Simulation summary

amorphous ternary oxide containing gallium and zinc in a mole ratio of 1 to 2, O atom (bonded to 1 Ga and 2 Zn at 1.83 to 2.00 Å), quenched sample no. 7, free of defects by HSE06 on r²SCAN geometries (remark: such values missed their lab check; a learned potential made the glass) → electric quadrupole coupling constant C_Q of the O-17 nucleus 3.43 MHz
amorphous ternary oxide containing indium and zinc in a mole ratio of 1 to 3, O atom (bonded to 1 In and 3 Zn; 2.35 Å from the defect) at an O vacancy with one H 2.1 Å away (charge -1; as H on metal; the missing O was bonded to 2 In and 2 Zn; the metals nearest to the vacant site are Zn at 1.7 Å, In at 2.0 Å, Zn at 2.3 Å, In at 2.6 Å and Zn at 2.6 Å) by LAK on r²SCAN geometries (remark: such values missed their lab check; a learned potential made the glass; it may ionize in a larger cell; metals trap two of the electrons, and in HSE06 such forms are almost never as stable as charge +1) → electric quadrupole coupling constant C_Q of the O-17 nucleus 2.23 MHz